Simulation summary

[PBEsol + Landauer transport] S at the Σ3 [1-10] symmetric tilt grain boundary with (111) boundary plane in bcc W, interstitial, 5.75 solute atoms per nm² (remark: the same calculation in r2SCAN missed its lab check on pure metals' clean boundaries; the solute changed the boundary's structure; the functionals differ widely on the added resistance; may not be converged): solute-induced increase in specific grain boundary resistance = 0.21 fΩ m², RA = 1.62 fΩ m², mean electron reflectance = 60.2 %, area-normalised Landauer conductance, G/A = 0.3707 ×10¹⁵ S/m²
[LAK + Landauer transport] Cu at the Σ7 (321)[-111] symmetric tilt grain boundary in fcc Ir, substituting for Ir, 1.21 solute atoms per nm² (remark: the same calculation in r2SCAN missed its lab check on pure metals' clean boundaries; may not be converged): solute-induced increase in specific grain boundary resistance = 0.072 fΩ m², RA = 0.888 fΩ m², mean electron reflectance = 63.7 %, area-normalised Landauer conductance, G/A = 0.7165 ×10¹⁵ S/m²
[PBEsol + Landauer transport] Ta at the Σ7 (321)[-111] symmetric tilt grain boundary in fcc Rh, substituting for Rh, 3.7 solute atoms per nm² (remark: the same calculation in r2SCAN missed its lab check on pure metals' clean boundaries; may not be converged): solute-induced increase in specific grain boundary resistance = 0.121 fΩ m², RA = 0.628 fΩ m², mean electron reflectance = 59.0 %, area-normalised Landauer conductance, G/A = 0.9399 ×10¹⁵ S/m²
[PBEsol + Landauer transport] Ru substituting for Si at the (131) twin boundary in C54 TiSi2, 1.37 solute atoms per nm², with a the shortest axis and c the longest (remark: the same calculation in r2SCAN missed its lab check on pure metals' clean boundaries; may not be converged): solute-induced increase in specific grain boundary resistance = 0.11 fΩ m², RA = 2.03 fΩ m², mean electron reflectance = 55.8 %, area-normalised Landauer conductance, G/A = 0.2753 ×10¹⁵ S/m²
[r²SCAN + Landauer transport] fluorite CoSi2 Σ3 (112)[1-10] symmetric tilt grain boundary with Cu replacing Co, 2.89 solute atoms per nm² (remark: this method missed its lab check on pure metals' clean boundaries; the solute changed the boundary's structure; may not be converged): solute-induced increase in specific grain boundary resistance = -0.41 fΩ m², RA = 1.29 fΩ m², mean electron reflectance = 51.2 %, area-normalised Landauer conductance, G/A = 0.3959 ×10¹⁵ S/m²
[LAK + Landauer transport] N at the Σ9 (111)/(-1-15)[1-10] asymmetric tilt grain boundary in fcc Cu, interstitial, 3.01 solute atoms per nm² (remark: the same calculation in r2SCAN missed its lab check on pure metals' clean boundaries; a lower structure may exist; may not be converged): solute-induced increase in specific grain boundary resistance = 0.245 fΩ m², RA = 0.391 fΩ m², mean electron reflectivity seen from the (111) grain = 30.1 %, mean electron reflectivity seen from the (-1-15) grain = 30.8 %, area-normalised Landauer conductance, G/A = 0.7795 ×10¹⁵ S/m²
[r²SCAN + Landauer transport] symmetric Σ17 (530)[001] tilt boundary in bcc Mo with F atoms at the interface, interstitial, 3.46 solute atoms per nm² (remark: this method missed its lab check on pure metals' clean boundaries; the solute changed the boundary's structure; may not be converged): solute-induced increase in specific grain boundary resistance = 0.104 fΩ m², RA = 0.964 fΩ m², mean electron reflectance = 53.6 %, area-normalised Landauer conductance, G/A = 0.5561 ×10¹⁵ S/m²
[PBEsol + Landauer transport] L12 Al3Sc Σ5 (310)[001] symmetric tilt boundary with Ta replacing Al, 1.89 solute atoms per nm² (remark: the same calculation in r2SCAN missed its lab check on pure metals' clean boundaries; may not be converged): solute-induced increase in specific grain boundary resistance = 0.050 fΩ m², RA = 1.80 fΩ m², mean electron reflectance = 51.2 %, area-normalised Landauer conductance, G/A = 0.2836 ×10¹⁵ S/m²
[PBEsol + Landauer transport] (111)-twinned MnP-type NiSi with Si replaced by B at the twin boundary, 0.88 solute atoms per nm² (remark: the same calculation in r2SCAN missed its lab check on pure metals' clean boundaries; may not be converged): solute-induced increase in specific grain boundary resistance = 0.020 fΩ m², RA = 1.49 fΩ m², mean electron reflectance = 48.1 %, area-normalised Landauer conductance, G/A = 0.3222 ×10¹⁵ S/m²
[LAK + Landauer transport] Zn at the (11-21)[1-100] symmetric tilt grain boundary in hcp Ru, substituting for Ru, 1.19 solute atoms per nm² (remark: the same calculation in r2SCAN missed its lab check on pure metals' clean boundaries; may not be converged): solute-induced increase in specific grain boundary resistance = 0.089 fΩ m², RA = 0.487 fΩ m², mean electron reflectance = 43.3 %, area-normalised Landauer conductance, G/A = 0.8894 ×10¹⁵ S/m²
[r²SCAN + Landauer transport] θ-CuAl2 symmetric tilt grain boundary (112)[1-10] with substitutional Ni on Al sites, 1.21 solute atoms per nm² (remark: this method missed its lab check on pure metals' clean boundaries; may include another fault beside the boundary; a lower structure may exist; may not be converged): solute-induced increase in specific grain boundary resistance = 0.106 fΩ m², RA = 0.694 fΩ m², mean electron reflectance = 40.8 %, area-normalised Landauer conductance, G/A = 0.5884 ×10¹⁵ S/m²
[LAK + Landauer transport] Mg at the fcc Al Σ13(510)[001] STGB, substituting for Al, 0.82 solute atoms per nm² (remark: the same calculation in r2SCAN missed its lab check on pure metals' clean boundaries; may not be converged): solute-induced increase in specific grain boundary resistance = 0.007 fΩ m², RA = 0.312 fΩ m², mean electron reflectance = 30.8 %, area-normalised Landauer conductance, G/A = 0.9887 ×10¹⁵ S/m²
[PBEsol + Landauer transport] Ti_Al at the Σ7 (321)[-111] STGB in CsCl-type RuAl, 3.0 solute atoms per nm² (remark: the same calculation in r2SCAN missed its lab check on pure metals' clean boundaries; the solute hardly binds there; the solute's site lies off the boundary plane; may not be converged): solute-induced increase in specific grain boundary resistance = 0.36 fΩ m², RA = 1.43 fΩ m², mean electron reflectance = 66.2 %, area-normalised Landauer conductance, G/A = 0.4630 ×10¹⁵ S/m²